Computed values

hybrid DFT (HSE06) predicts that a neutral indium self-interstitial in HfZr6In (P4/mmm) (relative to the pure elements, supercell of 32 atoms) (remark: doubtful: it includes the strain energy of another functional's geometry) has a formation enthalpy of 2.50 eV. hybrid DFT (HSE06) predicts that the Zn2ZrGe2(110) surface (Cmcm) (film thickness 11.2 Å) has a calculated electronic band gap of 0.00 eV.